Computed values

## interstitial F near the interface of amorphous Al2O3 on amorphous InGaZn4O7, 7.0 Å into the amorphous InGaZn4O7 from interface 1, bonded to 1 In + 1 Zn at charge +1, bonded to 1 In + 1 Zn at charge -1
TASK results
remark: one site in one model; a metastable level in HSE06; the glass itself may hold the carrier; involves a charge at which the stack's own anions bond to each other; the same calculation in HSE06 missed its lab check
transition level above valence band of amorphous InGaZn4O7 (+1/0): 0.20 eV